Computed values

Calculations on barium hafnium sulfide (BaHfS$_{3}$) in R-3 with HSE12 yield a calculated band-gap energy of 3.81 eV.
Calculations on FeCo5Au2N2 in I4/mmm with GGA-PBEsol yield a formation enthalpy of -0.08 eV atom⁻¹.